Calculated properties

Formula  Space group  Case  Theory  Remark  Result
baddeleyite-type HfO2  -  nearest-neighbor V_Hf–H_i pair, spin magnetic moments of 0 and 1 μB in charge states +1 and 0, respectively, metastable in charge state +1  DD-r²SCAN  may be a broken-symmetry spin state; from an extrapolated curve; such values missed their lab check  E(q = +1, Req of q = 0) − E(q = +1, Req of q = +1) 1.13 eV; Huang–Rhys factor in charge state +1, starting from the geometry of charge state 0 38
the reaction MoBr* → Mo* + Br* on Mo(111)  -  -  r²SCAN+rVV10//rev-vdW-DF2  the same calculation in rev-vdW-DF2 missed its lab check; only an estimate, as no saddle converged  reaction barrier measured from the adsorbed reactant 0.33 eV
single Zr atom on Se-deficient freestanding monolayer GaSe, one Se atom removed from the top surface  -  -  r²SCAN+rVV10  this method missed its lab check; a lower state that displaces an atom of the sheet isn't counted  binding strength at the deepest site, measured from the isolated atom (positive if bound) 5.42 eV; lowest-energy-site energy with respect to bulk zirconium 0.54 eV; ΔE at the most stable site, relative to an adatom on the defect-free sheet -0.75 eV
bare Al(111)  -  N atom (bonded to 2 C and Ti, and to Al of the surface; one of 2 alike) of intact adsorbed Ti(NMe2)4, coverage 0.91 per nm²  r²SCAN on r²SCAN+rVV10 geometries  partly dissociated, with a bond stretched by over 18%  Bader atomic charge q(N) in the electronic ground state -1.45 e; final-state Bader charge of N, including the core-hole charge -1.30 e; adsorbate Bader electron gain in the core-hole state (overstates charge transfer) 0.56
diamond (C)  -  nearest-neighbor Be_C–V_C pair, total magnetic moment 1 μB for q = -1 and 2 μB for q = -2  HISS  such values missed their lab check  classical (Franck-Condon) emission energy for radiative electron capture at charge -1 2.86 eV; vertical excitation energy from the defect level to the CBM, initial charge state -2 3.26 eV; vertical photoluminescence energy for hole capture at charge -2 2.76 eV; vertical optical ionization energy, hole to the valence band, initial charge state -1 3.16 eV
FeF3(01-12) at its fivefold site  -  reaction Fe* + F* + SiBr4(g) → FeBr* + SiFBr3(g) at a top Fe atom (originally bonded to 5 F), 1.33 nm² cell  HSE06-D3(BJ)//r²SCAN+rVV10  not checked against measurements; a state may be metastable  energy change on ligand uptake -0.60 eV
SiH3(NMe2) adsorbed on Si(100)-(2×1), with one Br on each dimer atom  -  undissociated, 0.85 molecules/nm²  rev-vdW-DF2//r²SCAN+rVV10  not checked against measurements  ΔE_ads (negative means binding) -0.35 eV
fluorine interfacial diffusion at the coincidence-lattice interface of Cu(111) against N-terminated WC-type TaN(0001)  -  4:3 coincidence cell, rotation angle 30°, TaN strained by -0.6% and -0.6%  RPBE  the same calculation in r2SCAN missed its lab check; an idealized interface; some host atoms leave their sites in the lowest form  segregation energy relative to the most stable site in bulk Cu (negative = favourable) -0.69 eV
As_2O≡Ga• defect near the interface of Al2O3 on cation-ended In0.5Ga0.5As(001)  -  0.5 Å into the In0.5Ga0.5As from interface 1, the upper cation-terminated (001) face of In0.5Ga0.5As against Al2O3, total charge -1, reaction: Ga-H → H in one of that atom's back bonds  r²SCAN + harmonic transition-state theory  one path at one site in one model; the bonds that change differ from those named; a carrier stays in the bands, so the reacting atoms have another charge; only H's modes are counted, with one too many at the saddle; no tunnelling; not checked against measurements  forward-rate isotope ratio, H over D, at T = 125 °C 1.5; forward-rate isotope ratio, H over D, at T = 400 °C 1.2
amorphous In-Ga oxide (In:Ga = 1:2)  -  O atom (bonded to 1 In and 3 Ga; to 1 In and 2 Ga without the defect; 2.75 Å from the defect) at an O vacancy holding one H (charge -1; as H on metal; the missing O was bonded to 3 In and 1 Ga; nearest metals Ga at 1.8 Å, In at 2.2 Å, In at 2.4 Å, In at 2.7 Å and Ga at 2.8 Å)  LAK on r²SCAN geometries  such values missed their lab check; a learned potential made the glass; metals trap two of the electrons, and in HSE06 such forms are almost never as stable as charge +1; includes a lasting rearrangement of the glass  ¹⁷O C_Q 2.43 MHz
AlN  -  nearest-neighbor Ca_Al–Ga_Al pair, charge +1, spin 1, about C1 symmetry, nucleus: Al with 4 N at 1.85 to 1.90 Å, 1.9 Å from the atom with the most spin  PBEsol on HSE06 geometries  the isotropic part lacks core polarization  isotropic component of the aluminum-27 hyperfine interaction -9.68 MHz; ²⁷Al anisotropic hyperfine constant b (A∥ = a + 2b) 0.23 MHz
α-Al2O3  #167  Au_Al defect, total magnetic moment 1 μB for q = -1 and 0 μB for q = -2  DD-r²SCAN  -  charge-state transition level (−/2−) referenced to the VBM 5.14 eV; charge-state transition level (−/2−) under the CBM 5.01 eV